* hexagonal ruthenium (P6_3/mmc), B-N interstitial pair, 96-site supercell, 3.53 Å apart, sharing 1 host neighbour, B beside 6 Ru, N beside 6 Ru: r²SCAN (remark: not checked against measurements; may not be converged with the cell's size) binding energy (positive if they attract) -0.082 eV
* Mo (Im-3m), Al-Ti pair (Al on Mo's site and Ti on Mo's site), 108-site supercell, 3.10 Å apart, on lattice sites 3.15 Å apart, sharing 4 host neighbours: PBEsol on rescaled r2SCAN geometries (remark: the same calculation in r2SCAN missed its lab check on indium's pairs in Cu and Ag) binding energy (positive if they attract) -0.095 eV